Relaxed structures from a DFT study of Sn on Ga's site at the As core of the 90° Shockley partial in GaAs (F-43m)

They can include metastable forms and reference structures, such as a clean host or a free molecule. Learned potentials proposed many of the starting structures, and made any amorphous part.

The defect in the dipole's cell (As288Ga287Sn, charge -1), relaxed in r2SCAN:
576
Lattice="19.6274 -19.6999 0.0151 21.968 19.6999 -0.0305 0 0 16.0337" pbc="T T T"
As 20.437 -16.832 0.028
Ga 22.726 -16.003 0.023
As 15.685 -13.533 0.02
As 22.622 -13.547 0.014
Ga 18.009 -12.71 0.023
As 17.969 -10.25 0.014
As 10.979 -10.245 0.027
Ga 20.29 -9.435 0.009
As 20.319 -6.977 0.005
Ga 29.463 -6.252 0.001
Ga 8.594 -6.115 0.024
Ga 15.702 -6.137 0.003
As 8.506 -3.659 0.026
As 36.181 -3.725 0.036
Ga 3.814 -2.869 0.026
Ga 18.188 -2.866 -0.003
As 18.531 -0.422 -0.005
As 38.184 -0.439 0.009
Ga 1.129 0.409 0.039
As 21.14 2.872 -0.011
Ga 30.553 3.624 0.009
Ga 37.792 3.709 0.007
Ga 16.643 3.758 -0.005
As 30.591 6.108 0.018
As 16.711 6.193 -0.001
As 23.582 6.16 -0.008
Ga 19.003 7.002 -0.008
Ga 25.912 6.972 -0.006
Ga 32.922 6.968 -0.02
As 19.02 9.448 -0.001
As 25.947 9.434 -0.002
Ga 14.427 10.227 0.015
Ga 21.318 10.268 -0.007
Ga 28.271 10.26 0.01
As 21.279 12.72 -0.005
As 28.247 12.724 0.001
Ga 16.66 13.528 0.008
Ga 23.582 13.542 -0.006
As 23.478 15.996 -0.008
Ga 18.825 16.804 0.002
Ga 31.733 -3.003 0.102
As 3.467 -0.418 0.091
Ga 35.822 0.272 0.074
Ga 7.917 0.397 0.065
As 14.391 12.663 0.051
Ga 13.888 0.623 0.269
As 32.242 -0.695 0.431
Ga 11.647 0.613 1.306
Ga 12.177 -6.049 1.949
As 12.241 -3.567 1.857
As 28.709 -0.5 1.933
Ga 24.325 0.417 1.922
As 10.974 2.934 1.898
Ga 8.709 7.014 1.944
As 16.992 -16.833 2.039
Ga 19.293 -15.993 2.035
As 19.175 -13.538 2.025
As 26.051 -13.507 1.991
Ga 14.515 -12.727 2.034
Ga 21.48 -12.719 2.017
As 14.471 -10.25 2.019
As 21.436 -10.265 2.011
As 28.31 -10.256 1.982
Ga 30.62 -9.495 1.992
Ga 9.811 -9.386 2.036
Ga 16.809 -9.426 2.022
Ga 23.737 -9.44 2.006
As 30.61 -7.071 1.99
As 16.839 -6.96 2.022
As 23.755 -6.989 2.001
As 9.827 -6.896 2.024
Ga 26.059 -6.187 1.991
Ga 19.177 -6.149 2.011
As 5.029 -3.671 2.038
As 19.301 -3.69 2.013
As 26.138 -3.734 1.988
Ga 28.44 -2.955 1.981
Ga 21.638 -2.858 1.994
Ga 14.683 -2.807 1.979
Ga 35.078 -2.815 2.047
As 21.965 -0.41 1.978
Ga 17.497 0.415 2.025
Ga 39.307 0.404 2.005
As 4.245 2.869 2.012
As 17.716 2.872 1.998
As 24.635 2.867 1.977
Sn 34.154 3.489 2.049
Ga 20.019 3.704 1.996
Ga 27.009 3.66 1.982
Ga 6.498 3.753 1.967
Ga 13.215 3.826 1.966
As 27.087 6.133 1.993
As 13.273 6.243 1.996
As 20.127 6.16 1.996
As 34.106 6.16 2.016
Ga 29.431 6.942 2.034
Ga 15.575 6.997 2.002
Ga 22.435 6.989 1.996
As 15.579 9.432 2.013
As 22.471 9.446 2
As 29.46 9.43 2.015
Ga 17.865 10.261 2.002
Ga 24.785 10.272 2.001
As 17.824 12.707 2.003
As 24.761 12.732 2.002
Ga 20.113 13.528 2.001
Ga 27.078 13.569 2.008
As 20.008 15.975 1.996
Ga 22.286 16.811 1.994
As 21.995 19.27 2
Ga 32.884 -6.226 2.084
As 32.846 -3.798 2.131
Ga 7.348 -2.792 2.073
As 15.209 -0.398 2.058
As 34.647 -0.407 2.085
Ga 4.662 0.421 2.079
As 31.568 2.696 2.085
As 7.044 -0.338 2.211
Ga 31.018 0.248 2.262
As 11.757 -0.36 3.634
Ga 11.191 -2.748 3.917
Ga 36.002 0.323 3.924
Ga 27.629 0.381 3.905
Ga 9.863 3.805 3.927
As 9.852 6.236 3.94
As 20.447 -16.828 4.04
Ga 22.737 -15.999 4.034
As 15.701 -13.528 4.04
As 22.624 -13.547 4.022
Ga 18.021 -12.707 4.029
Ga 24.915 -12.723 4.01
As 10.978 -10.25 4.038
As 17.978 -10.251 4.022
As 24.867 -10.277 4.006
Ga 27.163 -9.477 3.991
Ga 13.306 -9.384 4.018
Ga 20.296 -9.436 4.015
As 20.324 -6.981 4.011
As 27.157 -7.045 3.994
As 13.322 -6.896 3.99
Ga 29.466 -6.325 3.99
Ga 22.636 -6.154 4.004
Ga 15.679 -6.106 4.025
Ga 8.671 -5.999 4.035
As 29.463 -3.915 3.97
As 22.747 -3.7 3.998
As 36.236 -3.731 4.012
As 15.774 -3.64 4.03
As 8.701 -3.493 4.04
Ga 3.788 -2.879 4.032
Ga 25.062 -2.883 3.99
Ga 18.156 -2.846 4.014
As 3.463 -0.423 4.033
As 25.326 -0.43 3.972
Ga 1.146 0.415 4.022
Ga 14.055 0.399 4.045
Ga 20.861 0.423 4.012
As 28.133 2.813 4.013
As 14.287 2.873 3.953
As 21.152 2.874 3.995
As 7.58 2.998 3.996
Ga 16.581 3.69 3.995
Ga 23.485 3.702 3.985
Ga 37.818 3.721 4.019
As 16.681 6.145 4.003
As 23.594 6.164 3.994
Ga 12.142 7.026 3.997
Ga 18.979 6.972 3.999
Ga 25.925 6.987 3.994
As 19.007 9.424 4.001
As 12.133 9.451 3.999
As 25.968 9.457 4
Ga 14.438 10.225 4.02
Ga 21.306 10.254 4.004
Ga 28.298 10.302 4.011
As 14.419 12.655 4.043
As 21.271 12.707 4.006
As 28.306 12.786 4.006
Ga 16.687 13.524 4.012
Ga 23.571 13.532 4.005
As 23.46 15.985 4.003
Ga 18.879 16.802 4.015
As 18.514 -0.403 4.07
As 38.321 -0.44 4.056
Ga 30.552 3.585 4.132
As 30.592 6.081 4.062
Ga 32.921 6.962 4.051
Ga 31.69 -3.046 4.156
As 35.538 2.787 4.167
Ga 8.079 0.609 4.297
As 31.204 -0.642 4.644
Ga 10.316 0.602 5.332
As 28.896 -0.616 5.733
As 34.884 -0.464 5.941
As 10.946 2.925 5.907
As 19.176 -13.535 6.039
As 26.05 -13.504 6.028
Ga 14.516 -12.696 6.039
Ga 21.482 -12.718 6.03
As 21.437 -10.263 6.022
As 28.313 -10.257 5.995
As 14.487 -10.23 6.018
Ga 30.614 -9.473 6.018
Ga 9.811 -9.385 6.042
Ga 16.819 -9.42 6.024
Ga 23.739 -9.439 6.009
As 16.851 -6.962 6.014
As 23.757 -6.99 6.008
As 30.609 -7.046 6.018
As 9.825 -6.896 6.037
Ga 19.184 -6.15 6.014
Ga 26.064 -6.197 5.999
Ga 12.173 -6.049 6.014
As 26.135 -3.751 5.995
As 5.003 -3.7 6.028
As 19.306 -3.696 6.006
As 12.227 -3.563 6.01
Ga 28.439 -3.012 5.953
Ga 21.64 -2.864 6.003
Ga 35.102 -2.928 6.017
Ga 7.308 -2.811 6.024
As 21.964 -0.416 6.009
Ga 24.277 0.436 5.985
Ga 39.39 0.426 6.043
As 4.24 2.875 6.028
As 17.694 2.869 6.005
As 24.612 2.881 5.998
Ga 13.236 3.718 5.967
Ga 20.011 3.693 5.997
Ga 26.97 3.697 5.99
Ga 6.504 3.756 6.026
As 13.261 6.167 5.984
As 20.12 6.153 6.002
As 27.074 6.159 6.005
As 34.16 6.163 6.033
Ga 8.714 7.005 5.961
Ga 15.556 6.972 6.006
Ga 22.433 6.978 5.999
Ga 29.419 6.968 6.04
As 15.573 9.414 6.02
As 22.467 9.435 6.006
As 29.455 9.448 6.021
Ga 17.866 10.238 6.006
Ga 24.782 10.257 6.006
As 17.836 12.683 6.005
As 24.751 12.715 6.007
Ga 20.122 13.523 6.017
Ga 27.065 13.547 6.004
As 20.026 15.974 6.021
Ga 22.305 16.818 6.02
As 22.078 19.284 6.04
As 16.999 -16.824 6.068
Ga 19.3 -15.991 6.053
Ga 32.906 -6.27 6.064
As 32.879 -3.841 6.113
Ga 14.637 -2.777 6.057
As 6.761 -0.401 6.103
Ga 4.482 0.412 6.074
Ga 17.32 0.424 6.067
As 31.925 2.801 6.119
Ga 34.241 3.703 6.09
As 14.928 -0.328 6.197
Ga 32.621 0.407 6.341
As 10.205 -0.386 7.64
Ga 27.873 0.407 7.84
Ga 10.815 -2.773 7.919
As 25.478 -0.421 7.917
Ga 35.938 0.367 7.942
Ga 9.878 3.773 7.927
Ga 22.739 -15.994 8.047
As 15.685 -13.531 8.046
As 22.633 -13.537 8.034
Ga 18.007 -12.708 8.041
Ga 24.914 -12.676 8.02
As 10.978 -10.246 8.047
As 17.971 -10.248 8.033
As 24.882 -10.234 8.015
Ga 13.312 -9.412 8.025
Ga 20.291 -9.433 8.026
Ga 27.187 -9.434 7.999
As 20.321 -6.974 8.022
As 27.203 -6.988 8.004
As 13.352 -6.94 7.997
Ga 22.639 -6.152 8.012
Ga 29.51 -6.198 8.015
Ga 8.593 -6.112 8.043
Ga 15.7 -6.136 8.021
As 36.231 -3.787 8.015
As 8.505 -3.657 8.044
As 15.825 -3.681 8.013
As 22.756 -3.693 8.007
As 29.565 -3.744 7.997
Ga 18.182 -2.865 8.014
Ga 25.077 -2.864 7.989
As 18.525 -0.421 8.014
As 38.251 -0.435 8.018
Ga 20.842 0.426 7.995
As 28.183 2.849 7.96
As 7.636 2.878 8.006
As 21.136 2.875 8.006
As 14.362 3.003 8.004
Ga 23.468 3.708 8.001
Ga 37.766 3.71 8.036
Ga 16.642 3.758 8.01
As 30.601 6.1 8.032
As 9.845 6.206 7.959
As 16.71 6.193 8.012
As 23.579 6.163 8.009
Ga 12.142 6.984 7.986
Ga 19.002 7.001 8.009
Ga 25.91 6.975 8.013
Ga 32.934 6.966 8.031
As 12.136 9.413 7.992
As 19.02 9.447 8.015
As 25.945 9.436 8.016
Ga 14.432 10.213 8.027
Ga 21.32 10.264 8.014
Ga 28.269 10.262 8.026
As 21.284 12.715 8.021
As 28.246 12.726 8.017
Ga 16.69 13.475 8.01
Ga 23.586 13.539 8.018
As 23.485 15.992 8.023
Ga 18.856 16.797 8.019
As 20.453 -16.826 8.061
Ga 3.82 -2.871 8.053
As 3.496 -0.417 8.133
Ga 1.171 0.418 8.101
Ga 7.917 0.398 8.084
As 35.457 2.818 8.055
Ga 30.593 3.609 8.068
As 14.405 12.648 8.06
Ga 31.882 -3.018 8.174
Ga 13.888 0.622 8.286
As 32.447 -0.628 8.648
Ga 11.647 0.612 9.323
As 34.696 -0.608 9.809
As 12.24 -3.566 9.874
As 28.755 -0.473 9.903
Ga 24.317 0.423 9.934
As 10.974 2.932 9.914
As 19.174 -13.534 10.043
As 26.052 -13.506 10.009
Ga 14.469 -12.744 10.046
Ga 21.48 -12.715 10.034
As 14.465 -10.261 10.035
As 21.44 -10.26 10.027
As 28.308 -10.259 9.999
Ga 30.617 -9.508 10.007
Ga 16.8 -9.432 10.037
Ga 23.742 -9.433 10.021
As 30.604 -7.084 10.006
As 16.836 -6.964 10.038
As 23.766 -6.982 10.015
As 9.827 -6.893 10.041
Ga 19.173 -6.151 10.027
Ga 26.072 -6.174 10.004
Ga 12.176 -6.047 9.966
As 19.297 -3.691 10.028
As 26.159 -3.718 9.992
Ga 35.102 -3.025 10.031
Ga 21.634 -2.857 10.006
Ga 28.465 -2.932 9.993
Ga 14.682 -2.806 9.997
As 21.961 -0.409 9.992
Ga 17.496 0.417 10.044
Ga 39.28 0.42 10.042
As 4.252 2.869 10.035
As 17.714 2.874 10.015
As 24.633 2.871 9.991
Ga 34.147 3.565 10.033
Ga 20.016 3.706 10.014
Ga 27.01 3.661 9.995
Ga 6.503 3.754 9.986
Ga 13.216 3.823 9.983
As 27.087 6.134 10.007
As 34.1 6.072 10.021
As 13.273 6.24 10.011
As 20.124 6.162 10.016
Ga 29.432 6.946 10.041
Ga 8.709 7.011 9.96
Ga 15.576 6.99 10.018
Ga 22.434 6.988 10.016
As 15.581 9.424 10.029
As 22.47 9.445 10.021
As 29.461 9.434 10.027
Ga 17.868 10.251 10.024
Ga 24.785 10.27 10.021
As 17.826 12.697 10.031
As 24.763 12.729 10.025
Ga 20.113 13.525 10.024
Ga 27.08 13.567 10.028
As 20.004 15.977 10.027
Ga 22.285 16.813 10.022
As 21.972 19.271 10.036
As 16.99 -16.821 10.059
Ga 19.294 -15.987 10.057
Ga 9.813 -9.383 10.052
Ga 32.892 -6.306 10.105
As 5.033 -3.673 10.062
Ga 7.351 -2.792 10.094
As 15.209 -0.397 10.076
Ga 4.678 0.423 10.115
As 31.699 2.761 10.115
As 32.853 -3.882 10.2
As 7.055 -0.338 10.237
Ga 31.019 0.368 10.345
As 11.758 -0.36 11.652
Ga 11.193 -2.747 11.935
Ga 27.649 0.381 11.897
Ga 9.865 3.801 11.945
As 15.676 -13.546 12.045
As 22.622 -13.547 12.039
Ga 18 -12.72 12.043
Ga 24.913 -12.724 12.027
As 10.979 -10.258 12.048
As 17.969 -10.261 12.036
As 24.864 -10.279 12.022
Ga 27.159 -9.481 12.008
Ga 13.302 -9.385 12.028
Ga 20.289 -9.442 12.03
As 20.321 -6.985 12.024
As 27.151 -7.049 12.009
As 13.322 -6.897 12.006
Ga 29.461 -6.337 12.008
Ga 22.634 -6.156 12.016
Ga 15.678 -6.107 12.04
As 29.448 -3.925 11.982
As 22.747 -3.7 12.006
As 15.774 -3.641 12.047
Ga 25.06 -2.879 11.991
Ga 18.156 -2.846 12.03
As 25.339 -0.426 11.971
As 38.075 -0.433 11.981
Ga 1.128 0.412 12.048
Ga 20.864 0.422 12.031
Ga 35.679 0.388 11.996
As 28.144 2.816 12.02
As 35.415 2.846 12.018
As 14.287 2.873 11.972
As 21.151 2.874 12.012
As 7.583 2.996 12.015
Ga 16.581 3.69 12.014
Ga 23.484 3.701 12
Ga 37.751 3.694 12.017
As 16.681 6.145 12.023
As 9.851 6.231 11.956
As 23.595 6.162 12.011
Ga 32.933 6.949 12.024
Ga 12.14 7.018 12.013
Ga 18.978 6.973 12.021
Ga 25.926 6.984 12.01
As 12.13 9.441 12.015
As 19.005 9.427 12.028
As 25.97 9.454 12.018
Ga 14.439 10.198 12.041
Ga 21.305 10.254 12.025
Ga 28.299 10.3 12.025
As 21.267 12.708 12.029
As 28.308 12.783 12.023
Ga 16.677 13.501 12.041
Ga 23.569 13.531 12.025
As 23.458 15.985 12.026
Ga 18.835 16.813 12.024
As 20.449 -16.829 12.056
Ga 22.739 -15.998 12.052
Ga 8.673 -6 12.052
As 36.21 -3.751 12.073
As 8.704 -3.494 12.059
Ga 3.786 -2.879 12.052
As 3.451 -0.424 12.055
As 18.516 -0.403 12.087
Ga 14.056 0.4 12.063
Ga 30.559 3.617 12.103
As 30.589 6.103 12.068
As 14.416 12.621 12.076
Ga 31.668 -3.055 12.192
Ga 8.087 0.609 12.319
As 31.134 -0.647 12.61
Ga 10.321 0.603 13.353
As 28.861 -0.648 13.744
As 10.949 2.926 13.927
As 19.162 -13.545 14.05
As 26.046 -13.509 14.044
Ga 14.509 -12.702 14.045
Ga 21.47 -12.727 14.044
As 21.427 -10.271 14.037
As 28.305 -10.267 14.011
As 14.484 -10.234 14.03
Ga 30.607 -9.487 14.033
Ga 9.814 -9.389 14.049
Ga 16.816 -9.423 14.038
Ga 23.729 -9.449 14.024
As 30.591 -7.065 14.036
As 16.851 -6.964 14.029
As 23.744 -7 14.022
Ga 19.184 -6.152 14.028
Ga 26.049 -6.21 14.014
Ga 12.174 -6.05 14.03
As 26.103 -3.764 14.002
As 5.005 -3.703 14.044
As 19.31 -3.697 14.021
As 12.229 -3.563 14.027
Ga 28.404 -3.048 13.969
Ga 21.645 -2.865 14.016
Ga 7.309 -2.812 14.04
As 34.706 -0.458 14.035
As 21.977 -0.418 14.023
Ga 24.297 0.429 13.998
Ga 39.228 0.403 14.011
As 4.241 2.873 14.044
As 17.695 2.869 14.024
As 24.614 2.876 14.011
Ga 13.237 3.72 13.986
Ga 20.012 3.691 14.015
Ga 26.97 3.688 13.995
Ga 34.206 3.69 14.022
Ga 6.504 3.753 14.042
As 13.26 6.168 14.003
As 20.122 6.151 14.021
As 27.075 6.153 14.021
As 34.152 6.154 14.029
Ga 8.711 6.998 13.976
Ga 15.556 6.97 14.028
Ga 22.434 6.976 14.016
Ga 29.416 6.974 14.048
As 15.571 9.411 14.048
As 22.468 9.433 14.023
As 29.455 9.451 14.037
Ga 17.859 10.248 14.032
Ga 24.783 10.255 14.022
As 17.82 12.698 14.045
As 24.752 12.713 14.023
Ga 20.105 13.535 14.03
Ga 27.067 13.544 14.021
As 19.997 15.99 14.031
Ga 22.281 16.823 14.028
As 21.969 19.283 14.017
As 16.969 -16.832 14.05
Ga 19.281 -16.003 14.055
As 9.828 -6.9 14.053
Ga 32.885 -6.286 14.082
As 32.83 -3.869 14.141
Ga 35.032 -2.911 14.062
Ga 14.639 -2.777 14.074
As 6.762 -0.403 14.119
Ga 4.484 0.41 14.086
Ga 17.322 0.424 14.085
As 31.88 2.833 14.106
As 14.929 -0.328 14.214
Ga 32.378 0.42 14.372
As 10.206 -0.387 15.659
Ga 10.816 -2.774 15.935
As 25.49 -0.429 15.939
Ga 27.893 0.386 15.872
As 35.501 2.768 15.942
Ga 9.878 3.774 15.945
Ga 24.903 -12.691 16.036
As 24.865 -10.253 16.031
Ga 27.166 -9.462 16.015
Ga 13.315 -9.413 16.036
As 27.165 -7.026 16.021
As 13.353 -6.941 16.013
Ga 22.636 -6.155 16.03
As 29.473 -3.827 16.009
As 15.829 -3.682 16.029
As 22.753 -3.695 16.024
Ga 25.074 -2.871 16.011
Ga 20.852 0.422 16.01
As 28.166 2.838 15.976
As 7.636 2.878 16.022
As 14.363 3.004 16.023
Ga 23.473 3.704 16.017
As 9.845 6.207 15.977
Ga 12.141 6.988 16.004
As 12.134 9.417 16.011
